Simulation summary

Q: What does r²SCAN give for Ga<sub>2</sub>Ni<sub>2</sub>MgLa in P-3m1?
A: The bulk modulus is 89 GPa.

Task: estimate the r²SCAN result for Mn<sub>2</sub>Gd<sub>2</sub>O<sub>5</sub>S<sub>2</sub> in I4/mmm.
Answer: mean spins with what they induce (Gd) 6.99 μB and mean spins with what they induce (Mn) 2.75 μB

Task: estimate the r²SCAN result for Co<sub>2</sub>MgSc<sub>3</sub> in P4/mmm.
Answer: magnetisation 0.11 T and spin polarisation at Fermi level 86 %

Q: What does r²SCAN give for Fe<sub>2</sub>TiB<sub>4</sub> in Immm?
A: The interband ε2 (0.5 eV) is 51, the interband ε2 (0.75 eV) is 45, the interband ε2 (1 eV) is 36, the interband ε2 (1.25 eV) is 25, the interband ε2 (1.5 eV) is 21 and the interband ε2 (2 eV) is 21.

Q: What does r²SCAN give for PbGeP<sub>2</sub>O<sub>8</sub> in C2/m?
A: The electron density of states mass is 0.64 m_e, the effective density of conduction states at 300 K is 1.3e+19 per cm³, the distance to the next conduction band is 0.51 eV, the hole mass is 1.9 m_e, the hole density of states mass is 2.6 m_e and the effective density of valence states at 300 K is 1.1e+20 per cm³.

Q: What does HSE give for La3YSe6 in P21/c?
A: The theoretical band gap is 2.66 eV.

Q: What does r²SCAN give for La2RhCu4Ga3 in P-4m2?
A: The volume is 18.0 Å³/atom.

Q: What does r2SCAN+U give for RaCoS<sub>2</sub>O<sub>8</sub> in P-1?
A: The mean Bader basin volume (Ra) is 28.7 Å³, the mean Bader basin volume (Co) is 9.2 Å³, the mean Bader basin volume (S) is 3.5 Å³ and the mean Bader basin volume (O) is 15.6 Å³.

Task: estimate the r²SCAN result for Ti4NbGa3 in I4/mcm.
Answer: plasma frequency 2.48 eV, rms Fermi velocity 2.45 ×10⁵ m/s, resistivity times mean free path 23.0 ×10⁻¹⁶ Ω m², lowest plasma frequency 1.84 eV, highest plasma frequency 3.42 eV and resistivity times mean free path along best axis 15.0 ×10⁻¹⁶ Ω m²

Q: What does r²SCAN give for Sr2AgAu in Amm2?
A: The resistivity times mean free path along worst axis is 22.8 ×10⁻¹⁶ Ω m².

Q: What does r2SCAN+U give for Sr3NiRhO6 in R-3c?
A: The magnetisation is 0.079 T.

Task: estimate the r2SCAN+rVV10 result for C<sub>7</sub>H<sub>4</sub>O<sub>2</sub>ClF in P-1.
Answer: theoretical band gap 3.53 eV

Task: estimate the r²SCAN result for CuZrHf in P4/mmm.
Answer: plasma frequency 3.39 eV, rms Fermi velocity 4.20 ×10⁵ m/s, resistivity times mean free path 19.1 ×10⁻¹⁶ Ω m², lowest plasma frequency 2.79 eV, highest plasma frequency 3.65 eV and resistivity times mean free path along best axis 15.9 ×10⁻¹⁶ Ω m²

Task: estimate the r²SCAN result for Sr2PdAlO6 in I4/m.
Answer: absorption of a small sphere in water (400 to 700 nm) 8.6 μm²/μm³ and absorption of a small sphere in water (700 to 1350 nm) 3.5 μm²/μm³

Task: estimate the r2SCAN+rVV10 result for InAgNa<sub>2</sub>Br<sub>6</sub> in R3.
Answer: electrons per atom (filled shells, Ag 4d) 9.9, band centre from the valence band top (filled shells, Ag 4d) -1.94 eV, electrons per atom (filled shells, In 5s) 0.9, band centre from the valence band top (filled shells, In 5s) -6.02 eV, electrons per atom (filled shells, In 5p) 1.5 and electrons per atom (filled shells, Br 4p) 5.5

Task: estimate the r²SCAN result for Zn<sub>2</sub>Pd<sub>2</sub>Ba in Fddd.
Answer: colour CIELAB (L*) 78, colour CIELAB (a*) 1, colour CIELAB (b*) 9 and colour CIELAB (C*) 9